{"compound": "S on O's site near the interface of amorphous HfO2 on monolayer WS2", "system": "3.0 Å into the amorphous HfO2 from interface 1, at a site bonded to 3 Hf", "method": "HISS", "remark": "one site in one model; shallow levels aren't counted; includes a wider rearrangement of the stack; a more oxidized form may be more stable", "stable charge q (EF at the ML WS2 VBM) [e]": 4, "charge state with the lowest formation energy for EF at the CBM of ML WS2 [e]": 0.00}